SiMe3(NEt2) adsorbed on hydroxylated monoclinic HfO2(-111), with 2.3 terminal OH and 2.3 bridging OH per nm², intact molecule, surface coverage 0.76 nm^-2 by r2SCAN+rVV10 (remark: not checked against measurements) -> E_slab+ads − E_slab − E_ads,free -1.07 eV
AlMe2Cl adsorbed on fluorinated α-Al2O3(0001), with 15.3 bridging F per nm², intact molecule, surface coverage 0.73 nm^-2 by RPBE-D3//r2SCAN+rVV10 (remark: not checked against measurements; counts from the monomer, though the vapour can be largely dimers) -> E_slab+ads − E_slab − E_ads,free -0.38 eV
MoOCl4(ads) on hex. MoSi2(10-11) (Si-term.) by RPBE//rev-vdW-DF2 (remark: the same calculation in rev-vdW-DF2 missed its lab check) -> chemisorption or physisorption energy (negative if bound) -1.38 eV, reaction energy to form it from solid molybdenum and gaseous HCl, H2O and H2 -2.06 eV
PH3 on Si(111) whose top Si atoms each carry one H, intact molecule, surface coverage 0.87 nm^-2 by CCSD(T)-corrected RPA+rSE//r2SCAN+rVV10 (remark: not checked against measurements) -> E_slab+ads − E_slab − E_ads,free -0.13 eV
SiHI3 adsorbed on the Si-terminated NbSi2(10-12) surface by rev-vdW-DF2 (remark: this method missed its lab check; an adsorbate has partly split; some starts fell apart, so it may be short-lived) -> chemisorption or physisorption energy (negative if bound) -1.69 eV, formation energy referenced to gas-phase HI, SiH4 and H2 -3.70 eV
HfCp(NMe2)3 adsorbed on α-cristobalite SiO2(101) with 4.9 Si-CH3 per nm², intact molecule, surface coverage 0.61 nm^-2 by r2SCAN+rVV10 (remark: not checked against measurements) -> E_slab+ads − E_slab − E_ads,free -0.63 eV
AlH3(N(CH3)3) adsorbed on Al/Sc-terminated Al3Sc(111) precovered with 10.3 Sc per nm², periodic surface cell of 1.16 square nanometres by RPBE//rev-vdW-DF2 (remark: the same calculation in rev-vdW-DF2 missed its lab check on clean surfaces; it may split as it lands) -> chemisorption or physisorption energy (negative if bound) -1.88 eV
W(110) with adsorbed CF4 and no other surface species or termination layer, intact molecule, surface coverage 0.88 nm^-2 by rev-vdW-DF2 (remark: the same calculation in r2SCAN+rVV10 missed its lab check) -> E_slab+ads − E_slab − E_ads,free -0.14 eV
Cl atom adsorbed on a clean rutile SnO2(110) slab, 0.78/nm² coverage by RPBE-D3//r2SCAN+rVV10 (remark: not checked against measurements; depends on the slab's thickness) -> E_slab+ads − E_slab − E_ads,free -1.46 eV, energy of adsorption from half an isolated Cl2 molecule -0.17 eV
NH(CH3)2 adsorbed on clean Mo(110), intact molecule, surface coverage 0.89 nm^-2 by vdW-DF2 (remark: the same calculation in r2SCAN+rVV10 missed its lab check) -> E_slab+ads − E_slab − E_ads,free -1.00 eV
adsorbed MoF6 on a bare β-Ga2O3 (010) surface, intact molecule, surface coverage 0.73 nm^-2 by r2SCAN+rVV10 (remark: not checked against measurements; partly dissociated, with a bond stretched by over 18%; the surface is metastable, as it has a lower form; at best metastable, as a reacted form is lower in r2SCAN+rVV10; a bond of the surface opens) -> E_slab+ads − E_slab − E_ads,free -3.11 eV
pyrrole adsorbed on TiN(111), with a full layer of O in the places of the next N, and H on one O in three, coverage 1.08 per nm², intact by vdW-DF2 (remark: not checked against measurements; an idealized termination) -> E_slab+ads − E_slab − E_ads,free -0.56 eV
Ru(tmm)(CO)3 adsorbed on Ru(0001) precovered with 5.0 O per nm², 1.59 nm² cell, tmm: trimethylenemethane by r2SCAN+rVV10//rev-vdW-DF2 (remark: the same calculation in rev-vdW-DF2 missed its lab check on clean surfaces) -> chemisorption or physisorption energy (negative if bound) -3.09 eV
atomic Cl adsorbed on Si-terminated C54-TiSi2(111) precovered with 17.6 Si per nm², 1.36 nm² cell by r2SCAN+rVV10//rev-vdW-DF2 (remark: the same calculation in rev-vdW-DF2 missed its lab check on clean surfaces; the surface itself rearranges; the layer rearranges into a lower form than its reference; the layer has a lower arrangement that the search missed; the search may have missed a lower arrangement of the layer) -> chemisorption or physisorption energy (negative if bound) -3.95 eV, E_ads − E_ads(clean surface), positive if weaker -0.63 eV
Cr(CO)6 adsorbed on the clean, buckled-dimer Ge(100)-p(2×2) surface, intact molecule, surface coverage 0.78 nm^-2 by HSE06-D3//r2SCAN+rVV10 (remark: the same calculation in r2SCAN+rVV10 missed its lab check) -> E_slab+ads − E_slab − E_ads,free -0.64 eV
Al(dmap)(CH3)2 adsorbed on Al/Ni-terminated NiAl(110), dmap: 1-dimethylamino-2-propoxide by r2SCAN+rVV10//rev-vdW-DF2 (remark: the same calculation in rev-vdW-DF2 missed its lab check) -> chemisorption or physisorption energy (negative if bound) -1.53 eV, formation energy with Al(s), CH4(g), H2O(g), NH3(g) and H2(g) as reference species 3.25 eV
ZrCl4-adsorbed hydroxylated anatase TiO2 (001) surface, 4.7 terminal OH groups/nm², intact molecule, surface coverage 0.78 nm^-2 by RPA@PBEsol//r2SCAN+rVV10 (remark: not checked against measurements; the real surface's reconstruction is left out) -> E_slab+ads − E_slab − E_ads,free -1.83 eV
N2 on F-terminated monoclinic ZrO2(-111), 18.0 F per nm², intact molecule, surface coverage 0.75 nm^-2 by HSE06-D3//r2SCAN+rVV10 (remark: not checked against measurements; the surface is metastable, as it has a lower form) -> E_slab+ads − E_slab − E_ads,free -0.22 eV
SiH4 on the fully Si–OH terminated 4H-SiC(0001) surface, intact molecule, surface coverage 1.02 nm^-2 by HSE06-D3//r2SCAN+rVV10 (remark: not checked against measurements; an idealized termination) -> E_slab+ads − E_slab − E_ads,free -0.24 eV
AlClI2 adsorbed on Al/Ir-terminated IrAl(110) by optB88-vdW//rev-vdW-DF2 (remark: the same calculation in rev-vdW-DF2 missed its lab check) -> chemisorption or physisorption energy (negative if bound) -3.13 eV, reaction energy to form it from solid aluminum and gaseous HCl, HI and H2 -6.19 eV
HCl adsorbed on fluorinated wurtzite ZnO(10-10), with 11.9 F per nm², coverage 0.75 per nm², intact by rev-vdW-DF2//r2SCAN+rVV10 (remark: not checked against measurements; the surface is metastable, as it has a lower form; at best metastable, as a reacted form is lower in r2SCAN+rVV10) -> E_slab+ads − E_slab − E_ads,free -0.30 eV
aniline adsorbed on bare Rh(111), coverage 1.01 per nm², intact by rev-vdW-DF2 (remark: the same calculation in r2SCAN+rVV10 missed its lab check) -> E_slab+ads − E_slab − E_ads,free -2.90 eV
CF3COOH adsorbed on bare Cu2O(111), coverage 0.81 per nm², intact by ωB97M-V//r2SCAN+rVV10 (remark: not checked against measurements; at best metastable, as a reacted form is lower in r2SCAN+rVV10) -> E_slab+ads − E_slab − E_ads,free -0.96 eV
AlMe2Cl adsorbed on β-Si3N4(0001) with 6.0 NH2 and 6.0 NH per nm², intact molecule, surface coverage 0.67 nm^-2 by RPA+rSE@PBEsol//r2SCAN+rVV10 (remark: not checked against measurements; counts from the monomer, though the vapour can be largely dimers) -> E_slab+ads − E_slab − E_ads,free -1.69 eV
C6H6 on the (0001) surface of cobalt by optB88-vdW//rev-vdW-DF2 (remark: the same calculation in rev-vdW-DF2 missed its lab check) -> chemisorption or physisorption energy (negative if bound) -1.41 eV, formation energy w.r.t. CH4(g) + H2(g) 4.87 eV
NH2 adsorbate on a bare α-MoO3(010) slab, intact molecule, surface coverage 0.77 nm^-2 by r2SCAN+rVV10 (remark: not checked against measurements) -> E_slab+ads − E_slab − E_ads,free -1.06 eV
CH3C(CH3)O on the (111) surface of nickel by optB88-vdW//rev-vdW-DF2 (remark: the same calculation in rev-vdW-DF2 missed its lab check) -> chemisorption or physisorption energy (negative if bound) -0.83 eV, formation energy referenced to gas-phase CH4, H2O and H2 1.98 eV
AlEt3 adsorbed on bare θ-TaN(0001), ending in Ta, intact molecule, surface coverage 1.12 nm^-2 by rev-vdW-DF2 (remark: the same calculation in r2SCAN+rVV10 missed its lab check; counts from the monomer, though the vapour can be largely dimers; the surface is metastable, as it has a lower form) -> E_slab+ads − E_slab − E_ads,free -2.64 eV
C2H2 adsorbate on the Al/Rh-terminated RhAl(110) facet by optB88-vdW//rev-vdW-DF2 (remark: the same calculation in rev-vdW-DF2 missed its lab check) -> chemisorption or physisorption energy (negative if bound) -2.25 eV, formation energy w.r.t. CH4(g) + H2(g) 2.18 eV
Cu(111) with adsorbed TaCl5 and no other surface species or termination layer, intact molecule, surface coverage 1.14 nm^-2 by rev-vdW-DF2 (remark: the same calculation in r2SCAN+rVV10 missed its lab check) -> E_slab+ads − E_slab − E_ads,free -1.10 eV
pyrrole adsorbed on bare NiSi(010), in the setting Pnma, whose b is the shortest axis, coverage 0.89 per nm², intact by rev-vdW-DF2 (remark: not checked against measurements; the thin slab distorts; the surface is metastable, as it has a lower form) -> E_slab+ads − E_slab − E_ads,free -1.50 eV
AlCl3 adsorbed on fluorinated bixbyite In2O3(111), with 3.4 bridging F per nm², coverage 0.56 per nm², intact by ωB97M-V//r2SCAN+rVV10 (remark: not checked against measurements; counts from the monomer, though the vapour can be largely dimers; a bond of the surface opens) -> E_slab+ads − E_slab − E_ads,free -2.83 eV